DFT results

| Crystal | Space group | System | Functional | Remark | Result | observed |
|---|---|---|---|---|---|---|
| rock-salt YN | - | - | r²SCAN | - | calculated band-gap energy 0.60 eV | band gap 1.5 eV |
| cubic ScAu2Zn intermetallic | Fm-3m | - | r²SCAN | - | density of states within about 0.4 eV of the Fermi energy 0.464 states/eV per atom | - |
| trigonal hafnium zirconium titanium selenide (HfZr2TiSe8) | P3m1 | - | HSE06+D3(BJ) | - | calculated largest eigenvalue gap in the neighborhood of the Fermi level 0.339 eV; calculated E_gap (HOMO-LUMO) 0.339 eV | - |
| tetragonal Ir3Ni intermetallic | P4/mmm | Pt-for-Ni substitution (PtNi), sublattice concentration 1/8 | HSE | - | density of states within about 0.4 eV of the Fermi energy 0.686 states/eV per atom | - |
| orthorhombic strontium hafnium oxide (SrHfO3) | Cmcm | - | HSE06+BSE | - | n_BSE(589 nm) 1.804 | - |
| Ca5AuZn4 | P4/mmm | neutral Ca vacancy (site 2 of 3), 40-atom cell, from the pure elements | HSE | doubtful: it includes the strain energy of another functional's geometry | formation enthalpy 1.39 eV | - |
| (100)-oriented monoclinic AcHO2 surface | P21/m | 13.0-Å-thick slab | BEEF-vdW | - | surface energy σ 0.51 J m-2 | - |
| hexagonal hafnium platinum phosphide (Hf6PtP2) | P-62m | (10-10) surface plane, 12.7-Å-thick slab | MACE-MPA-0 (machine-learned potential) | - | surface energy σ 1.27 J m-2 | - |
| tetragonal indium sulfide (In3S4) | I41/amd | W-for-In substitution (WIn) (6-fold site), sublattice concentration 1/12 | r²SCAN | - | density of states within about 0.4 eV of the Fermi energy 0.276 states/eV per atom | - |
| La2Ru2CGe2 | C2/m | B substituting for C, 1 in 4 | HSE | - | substitution energy E_sub -0.34 eV | - |
| (100)-oriented tetragonal SnMg2SiP4 surface | I-4 | 14.5-Å-thick slab | MACE-MPA-0 (machine-learned potential) | - | surface energy σ 0.94 J m-2 | - |
| hexagonal Ta | P63/mmc | substitutional Zr (ZrTa) (16-fold site), sublattice concentration 1/36 | GGA-PBEsol | - | substitution energy E_sub -0.02 eV | - |
| tetragonal molybdenum boride (Mo3B2) | P4/mbm | La-for-Mo substitution (LaMo) (12-fold site), sublattice concentration 1/18 | HSE | - | density of states within about 0.4 eV of the Fermi energy 0.446 states/eV per atom | - |
| Ge2Si3C5 | - | Pb substituting for Si (site 2 of 3) in a sheet, 1 in 12 | GGA-PBEsol | doubtful | workfunction 4.49 eV | - |
| Hf5VRu4 | P4/mmm | - | r²SCAN | not the ground state; doubtful | cell volume per atom 17.0 Å^3/atom | - |
| rhombohedral copper iron antimonide (CuFeSb) | R3m | (11-20) surface plane, 4.1-Å-thick slab | r²SCAN | - | surface energy σ 0.99 J m-2 | - |
| orthorhombic calcium platinum silicide (CaPtSi) | Pnma | (010) surface plane, 6.5-Å-thick slab | r²SCAN | - | density of states within about 0.2 eV of the Fermi energy 0.425 states/eV per atom | - |
| Hf6Sb2As | - | (10-10)-oriented film, thickness ≈ 13 Å, indices referred to the ordered cell, Ti substituted for the outermost Hf | GGA-PBEsol | - | workfunction 4.03 eV | - |
| orthorhombic NbIr intermetallic | Pmma | vanadium-for-Nb substitution (site 2 of 2), sublattice concentration 1/12 | r²SCAN | - | a 13.67 Å; b-axis length 2.850 Å; cell length c 4.831 Å; doped-site bond distance d_avg, averaged over the 12 nearest neighbours 2.784 Å; lattice volume change on a per-atom basis -1.109 % | - |
| hexagonal scandium sulfide (Sc2S) | P63/mmc | (10-10) surface plane, 8.9-Å-thick slab | PET-OMat-S (machine-learned potential) | - | surface energy σ 1.13 J m-2 | - |
| (100)-oriented orthorhombic CsH2I surface | Pmmn | 10.8-Å-thick slab | r²SCAN | - | closest atom–atom distance 0.744 Å | - |
| tetragonal yttrium platinum antimonide (Y2Pt9Sb) | P4/mmm | Zr-for-Y substitution (ZrY), sublattice concentration 1/4 | r2SCAN+SOC | - | density of states within about 0.4 eV of the Fermi energy 0.420 states/eV per atom | - |
| InPbClI2 | - | Te substituting for I in a sheet, 25% Te | TASK | doubtful | ionisation energy 4.93 eV | - |
| hexagonal yttrium hafnium cobalt arsenide (YHfCoAs2) | P63mc | neutral As-on-Hf antisite defect (AsHf), 30-atom supercell | HSE | - | calculated E_gap (HOMO-LUMO) 0.000 eV | - |
| cubic TiNbCo6 intermetallic | Fm-3m | Hf-for-Ti substitution (HfTi), sublattice concentration 1/4 | r²SCAN | - | density of states within about 0.4 eV of the Fermi energy 0.984 states/eV per atom | - |
| ScAu | Pm-3m | (110) surface, 19.0 Å film | GGA-PBEsol | - | surface energy σ 1.28 J m-2 | - |
| γ-Li3PS4 | - | Cl-for-S substitution (ClS) (site 1 of 3), sublattice concentration 1/16 | HSE | - | calculated largest eigenvalue gap in the neighborhood of the Fermi level 1.731 eV; calculated E_gap (HOMO-LUMO) 1.731 eV; M_tot per cell 1 μB; maximum spin magnetic moment on a single atom 0.278 μB | - |
| hexagonal calcium platinum germanide (Ca2PtGe3) | P6/mmm | Na-for-Ca substitution (NaCa) (next to 8 Ge and 4 Pt), sublattice concentration 1/8 | r²SCAN | - | a 8.438 Å; cell length c 4.252 Å; doped-site bond distance d_avg, averaged over the 12 nearest neighbours 3.233 Å; lattice volume change on a per-atom basis 0.352 % | - |
| ScIn2AlN4 | I-4 | (100) surface, 9.6 Å film | r2SCAN+D3(BJ) | - | CBM depth below vacuum 5.05 eV | - |
| orthorhombic vanadium aluminum fluoride (VAlF5) | Immm | - | HSE | - | a 3.546 Å; b-axis length 6.237 Å; cell length c 7.595 Å; calculated density 3.418 g/cm^3; avg. NN distance r_NN 1.828 Å; closest atom–atom distance 1.769 Å | - |
| triclinic nickel vanadium sulfide (NiV2S4) | P-1 | Cd-for-vanadium substitution (Cd_V), sublattice concentration 1/10 | PET-OMat-S (machine-learned potential) | - | substitution energy E_sub 3.12 eV | - |
| trigonal barium titanium tin oxide (Ba3Ti2SnO9) | P-3m1 | neutral Ba vacancy (VBa) (site 2 of 2), 30-atom supercell | DD-r2SCANH | doubtful: a hybrid seldom loses a moment, so this one has probably kept a false state from its start | calculated largest eigenvalue gap in the neighborhood of the Fermi level 3.285 eV; calculated E_gap (HOMO-LUMO) 0.000 eV; M_tot per cell 0.000 μB; maximum spin magnetic moment on a single atom 0.010 μB | - |